First-principles data

pristine (10-10) facet of β-phase Si₃N₄, surface Si atom (bonded to 3 N, and to N of the adsorbate; 0.2 Å above the adsorbate-free surface's top heavy atom) beside intact adsorbed NH3, coverage 0.76 per nm² by r²SCAN+rVV10 -> smallest bonded Si–N distance 1.66 Å, Si-N bond length (max) 1.68 Å, bond length between surface Si and adsorbate N 1.90 Å